DFT results

B2F4H4Li2 [I-42d] / DFT-r2SCAN / enthalpy of formation -1.76 eV atom⁻¹
Bi3ClO2S2 [I4mm] / r2SCAN+rVV10 / enthalpy of formation -1.06 eV atom⁻¹
B2CsO6Ta [Amm2] / DFT-r2SCAN / enthalpy of formation -2.79 eV atom⁻¹
Nb4B7 [P-6m2] / DFT-r2SCAN / enthalpy of formation -0.76 eV atom⁻¹
As3KMg4 [P4/mmm] / DFT-r2SCAN / enthalpy of formation -0.79 eV atom⁻¹
F6Pb2Sn [Pcc2] / r2SCAN+rVV10 / enthalpy of formation -2.55 eV atom⁻¹
BaN2 [I4/mmm] / r2SCAN+D3 / enthalpy of formation -0.70 eV atom⁻¹; vs measured: BaN2 (C2/c): formation enthalpy = -41 kcal/mol (298 K)
FrB3O5 [C2/c] / DFT-r2SCAN / enthalpy of formation -2.51 eV atom⁻¹
Nb2In7C [R-3m] / DFT-r2SCAN / enthalpy of formation -0.17 eV atom⁻¹
KInCl3F [Pmmn] / DFT-r2SCAN / enthalpy of formation -1.98 eV atom⁻¹
O6Sr2TeZr [R-3] / DFT-r2SCAN / enthalpy of formation -2.68 eV atom⁻¹
orthorhombic HNaO / HSE06+D3 / enthalpy of formation -1.44 eV atom⁻¹; vs measured: formation enthalpy = -425.8 kJ/mol (298 K)